Simulation summary

r2SCANh gives rorisite (calcium fluorochloride) a theoretical band gap E_g of 7.14 eV.